Computed values

GeO2 (C2/c), temperature: 300 by Boltzmann equation in the hybrid HSE06 -> average phonon broadening relative to mode frequency at 300 K from the BTE with the HSE06 hybrid functional 6.20 %, wave-like tunneling fraction of κ$_{L}$ at 300 K from the Boltzmann transport equation with HSE06 54.00 %
Cs$_{2}$KGaOS$_{2}$ (P2$_{1}$/c, No. 14), temperature: 300 by Boltzmann equation in the hybrid HSE06 -> average phonon broadening relative to mode frequency at 300 K from the BTE with the HSE06 hybrid functional 8.74 %
Ni$_{5}$Al$_{6}$O$_{14}$ (P$\bar{1}$, No. 2) by Boltzmann equation in the hybrid HSE06 -> average phonon broadening relative to mode frequency at 300 K from the BTE with the HSE06 hybrid functional 1.20 %
Cs3CuSiSe4 (Cm), temperature: 300 by Boltzmann equation in the hybrid HSE06 -> average phonon broadening relative to mode frequency at 300 K from the BTE with the HSE06 hybrid functional 9.61 %
Na$_{2}$PbNiO$_{4}$ (P2/m, No. 10), temperature: 300 by Boltzmann equation in the hybrid HSE06 -> average phonon broadening relative to mode frequency at 300 K from the BTE with the HSE06 hybrid functional 2.93 %, wave-like tunneling fraction of κ$_{L}$ at 300 K from the Boltzmann transport equation with HSE06 5.39 %
Cs6Cu2Si2Te7Se (Pm) by Boltzmann equation in the hybrid HSE06 -> average phonon broadening relative to mode frequency at 300 K from the BTE with the HSE06 hybrid functional 9.85 %
K$_{3}$Na$_{2}$AlGe$_{2}$S$_{8}$ (P1, No. 1), temperature: 300 by Boltzmann equation in the hybrid HSE06 -> average phonon broadening relative to mode frequency at 300 K from the BTE with the HSE06 hybrid functional 10.55 %
Tl$_{2}$VO$_{3}$ (P2$_{1}$/m, No. 11), temperature: 300 by Boltzmann equation in the hybrid HSE06 -> average phonon broadening relative to mode frequency at 300 K from the BTE with the HSE06 hybrid functional 7.54 %, wave-like tunneling fraction of κ$_{L}$ at 300 K from the Boltzmann transport equation with HSE06 29.73 %
CsVO$_{3}$ (Pbcm, No. 57), temperature: 300 by Boltzmann equation in the hybrid HSE06 (remark: relaxed again to an a axis 8% longer than its try's) -> average phonon broadening relative to mode frequency at 300 K from the BTE with the HSE06 hybrid functional 52.26 %
MgNiO2 (P4/mmm), temperature: 300 by Boltzmann equation in the hybrid HSE06 -> average phonon broadening relative to mode frequency at 300 K from the BTE with the HSE06 hybrid functional 1.13 %, wave-like tunneling fraction of κ$_{L}$ at 300 K from the Boltzmann transport equation with HSE06 0.66 %
Tl3AsO4 (P63), temperature: 300 by Boltzmann equation in the hybrid HSE06 (remark: relaxed again to a volume 10% larger than its try's) -> average phonon broadening relative to mode frequency at 300 K from the BTE with the HSE06 hybrid functional 8.87 %
BeWO$_{4}$ (F$\bar{4}$3m, No. 216), temperature: 300 by Boltzmann equation in the hybrid HSE06 -> average phonon broadening relative to mode frequency at 300 K from the BTE with the HSE06 hybrid functional 25.75 %
VBO$_{4}$ (I$\bar{4}$, No. 82), temperature: 300, grain: 20 by Boltzmann equation in the hybrid HSE06 -> average phonon broadening relative to mode frequency at 300 K from the BTE with the HSE06 hybrid functional 14.17 %
Ni(NO$_{3}$)$_{2}$ (Pa$\bar{3}$, No. 205), temperature: 300 by Boltzmann equation in the hybrid HSE06 -> average phonon broadening relative to mode frequency at 300 K from the BTE with the HSE06 hybrid functional 4.41 %, wave-like tunneling fraction of κ$_{L}$ at 300 K from the Boltzmann transport equation with HSE06 22.79 %
calcite-type VBO$_{3}$ (R$\bar{3}$c, No. 167), temperature: 300 by Boltzmann equation in the hybrid HSE06 -> average phonon broadening relative to mode frequency at 300 K from the BTE with the HSE06 hybrid functional 0.57 %, wave-like tunneling fraction of κ$_{L}$ at 300 K from the Boltzmann transport equation with HSE06 0.83 %
cubic perovskite SrMnO$_{3}$, temperature: 300 by Boltzmann equation in the hybrid HSE06 -> average phonon broadening relative to mode frequency at 300 K from the BTE with the HSE06 hybrid functional 2.71 %, wave-like tunneling fraction of κ$_{L}$ at 300 K from the Boltzmann transport equation with HSE06 5.07 %
K$_{2}$MgFe(CN)$_{6}$ (P2$_{1}$/c, No. 14), temperature: 300 by Boltzmann equation in the hybrid HSE06 -> average phonon broadening relative to mode frequency at 300 K from the BTE with the HSE06 hybrid functional 12.65 %
pyrochlore Lu$_{2}$V$_{2}$O$_{7}$, temperature: 300 by Boltzmann equation in the hybrid HSE06 -> average phonon broadening relative to mode frequency at 300 K from the BTE with the HSE06 hybrid functional 17.12 %
CuBeO$_{2}$ (P4$_{2}$/mmc, No. 131), temperature: 300 by Boltzmann equation in the hybrid HSE06 -> average phonon broadening relative to mode frequency at 300 K from the BTE with the HSE06 hybrid functional 0.47 %, wave-like tunneling fraction of κ$_{L}$ at 300 K from the Boltzmann transport equation with HSE06 0.48 %
Ni(BrO3)2 (P21/c), temperature: 300 by Boltzmann equation in the hybrid HSE06 -> average phonon broadening relative to mode frequency at 300 K from the BTE with the HSE06 hybrid functional 3.20 %, wave-like tunneling fraction of κ$_{L}$ at 300 K from the Boltzmann transport equation with HSE06 11.00 %
ordered Na$_{0.5}$Li$_{0.5}$Br$_{0.5}$Cl$_{0.5}$ (R3m, No. 160), temperature: 300 by Boltzmann equation in the hybrid HSE06 -> average phonon broadening relative to mode frequency at 300 K from the BTE with the HSE06 hybrid functional 43.00 %
Na$_{6}$Ni$_{3}$Si$_{34}$ (R$\bar{3}$m, No. 166), temperature: 300 by Boltzmann equation in the hybrid HSE06 -> average phonon broadening relative to mode frequency at 300 K from the BTE with the HSE06 hybrid functional 0.99 %, wave-like tunneling fraction of κ$_{L}$ at 300 K from the Boltzmann transport equation with HSE06 4.80 %
MnPt$_{3}$O$_{6}$ (Cmmm, No. 65), temperature: 300 by Boltzmann equation in the hybrid HSE06 -> average phonon broadening relative to mode frequency at 300 K from the BTE with the HSE06 hybrid functional 0.85 %, wave-like tunneling fraction of κ$_{L}$ at 300 K from the Boltzmann transport equation with HSE06 0.57 %
Ca₂CuTeO₆ (P1̄), temperature: 300 by Boltzmann equation in the hybrid HSE06 -> average phonon broadening relative to mode frequency at 300 K from the BTE with the HSE06 hybrid functional 2.65 %, wave-like tunneling fraction of κ$_{L}$ at 300 K from the Boltzmann transport equation with HSE06 14.55 %